DFT results

According to r2SCAN+rVV10, orthorhombic Ag2InAs (Pmm2) has an enthalpy of formation of -0.15 eV atom⁻¹.
At the r2SCAN+rVV10 level, tetragonal ZrSbAs (P4/mmm) shows an enthalpy of formation of -0.60 eV atom⁻¹.
At the DFT (r2SCAN) level, hexagonal YFeCo3Ni (P-6m2) shows an enthalpy of formation of -0.09 eV atom⁻¹.
According to r2SCAN+rVV10, tetragonal magnesium monoxide (I4/m) has an enthalpy of formation of -2.84 eV atom⁻¹. Experimentally, MgO (phase not stated) has a formation enthalpy of -601.7 kJ/mol (298 K, macrocrystalline).
According to r2SCAN+rVV10, rhombohedral BiTeF (R3m) has an enthalpy of formation of -1.22 eV atom⁻¹.
According to DFT (r2SCAN), triclinic NbGe3 (P-1) has an enthalpy of formation of -0.15 eV atom⁻¹.
According to DFT (r2SCAN), RbAgF4 (I4/mcm) has an enthalpy of formation of -1.92 eV atom⁻¹.
According to DFT (r2SCAN), tetragonal SrLa4Ge2BiO (I4/mcm) has an enthalpy of formation of -1.49 eV atom⁻¹.
At the DFT (r2SCAN) level, orthorhombic YFe2CAs (Cmcm) shows an enthalpy of formation of -0.50 eV atom⁻¹.
According to r2SCAN+D4, tetragonal Au3AsSe4 (I-42m) has an enthalpy of formation of 0.10 eV atom⁻¹.
According to r2SCAN+rVV10, trigonal CuPtMo2S6 (P-3m1) has an enthalpy of formation of -0.71 eV atom⁻¹.
According to hybrid DFT (HSE06), Ba2TiSi2O8 (P4bm) has an enthalpy of formation of -3.15 eV atom⁻¹.